Formula	Symmetry	Case	Functional	Remark	Isotropic ⁶⁹Ga hyperfine coupling a [MHz]	Axial ⁶⁹Ga hyperfine coupling b (A∥ = a + 2b) [MHz]
wurtzite gallium nitride	P63mc	B incorporated on the Ga sublattice next to interstitial F (B_Ga–F_i), charge 0, spin 1/2, about Cs symmetry, nucleus: Ga with 4 N at 1.90 to 1.96 Å, 4.41 Å from the atom with the most spin, mean of 2 alike	r2SCAN on HSE06 geometries	the isotropic part lacks core polarization; in a test radical the isotropic part was over 25% off the all-electron value	25.3	3.69
monoclinic gallium oxide	-	Li incorporated on the Ga sublattice next to S incorporated on the O sublattice (LiGa–SO), charge +1, spin 1/2, on the Ga site with 4 O at a mean 1.84 Å and the O site with 3 Ga at a mean 1.91 Å, about C1 symmetry, nucleus: Ga with 5 O at 1.93 to 2.07 Å and 1 S at 2.38 Å, 2.38 Å from the atom with the most spin	r2SCAN on HSE06 geometries	this charge is never the stable one; the isotropic part lacks core polarization; in a test radical the isotropic part was over 25% off the all-electron value	-65.5	-1.71